[rev-vdW-DF2] α-cristobalite SiO2(101) with 4.9 single silanols per nm², band of the umbrella of CH3 bonded to C (mixed with the C-C stretch of CH2 bonded to C and Ru; 4 modes per cell) at the reacting site after the step O-H* + Ru(EtCp)(dmpd) → O-Ru(dmpd)* + EtCpH (dmpd = 2,4-dimethylpentadienyl), 1.6 nm² cell (remark: not checked against measurements; the product may have lower forms): infrared intensity I_⊥ (per cell, field perpendicular to the surface plane) = 0.9 km/mol